Calculated properties

Formula	System	Theory	Remark	Result
(111)-oriented Si with 100% of its top-layer atoms carrying one OH apiece	etch step (*Si)3Si(OH) + H2O(g) + H2O(g) → (*Si)2Si(OH)2 + *SiH + H2O(g) (H2O breaking the Si-Si back bond, with a second H2O as the proton's relay), supercell cross-section 1.15 nm²	HSE06-D3(BJ)//r²SCAN+rVV10 with a ωB97M-V cluster correction	r2SCAN+rVV10 missed its lab check on barriers; a barrierless path may exist; a higher saddle may lie on the way; the saddle covers only a later part of the step; the saddle covers only part of the step	reverse activation barrier with respect to the adsorbed final state 2.16 eV
bare GaN(10-10)	reaction TiCl4 → TiCl3* + Cl* (dissociative adsorption), 0.99 nm² cell	rev-vdW-DF2//r²SCAN+rVV10	r2SCAN+rVV10 missed its lab check on barriers; a higher saddle may lie on the way; other bonds change too; the saddle covers only a later part of the step; the saddle covers only part of the step	reverse barrier 0.28 eV
V_O near the a-HfO2/a-SiO2 interface, model 2	1.2 Å into the amorphous SiO2 from interface 1, total charge 0, reaction: Si-Si + HF → Si-F + H-Si	HISS	one path at one site in one model; an end point may not be fully relaxed; may include a change elsewhere in the stack; the products have a lower arrangement; not checked against measurements	reverse barrier 2.19 eV
near-interface As dangling bond back-bonded to one Al, one Ga and one In in Al2O3/As-terminated In0.5Ga0.5As(001)	1.0 Å into the In0.5Ga0.5As from interface 2, the lower As-terminated (001) face of In0.5Ga0.5As against Al2O3, total charge 0, reaction: As• + H2O → As-OH + H	HISS	one path at one site in one model; the dangling bond's spin starts on another atom; a route with other bond changes is lower; the released atom ends up bonded, not free; an end point may not be fully relaxed; the climb out of an intermediate well exceeds this barrier; more than one step, with one saddle converged; HSE06 and r2SCAN have different tops; not checked against measurements	reverse barrier 0.08 eV
amorphous SiO2 with 4.1 OH per nm²	etch step (*O)3SiF + HCl(g) + NH3(g) → (*O)2SiClF + *OH + NH3(g) (HCl breaking the Si-O back bond, with NH3 as the proton's relay), at the Si that starts bonded to F at 1.58, O at 1.60, O at 1.61 and O at 1.63 Å, whose 1.63 Å bond breaks, 1.45 nm² cell	HSE06-D3(BJ)//r²SCAN+rVV10	r2SCAN+rVV10 missed its lab check on barriers; a higher saddle may lie on the way; one patch of a glass that a learned potential made; one site of one small amorphous model; the reference surface relaxed to a lower form; the saddle covers only a later part of the step; the saddle covers only part of the step; the surface is metastable, as it has a lower form	reverse activation barrier with respect to the adsorbed final state 1.55 eV